Simulation summary

1. monoclinic Ge3 Si2 Y2 in C2/m: DFT-r2SCAN average distance from the Ge site to its first coordination shell 2.930 Å
2. monoclinic Ge2 Se1 Te1 in Cm: r²SCAN+rVV10 average distance from the Ge site to its first coordination shell 2.626 Å
3. SrMg5Ge2O in Cm: DFT-PBEsol average distance from the Ge site to its first coordination shell 3.219 Å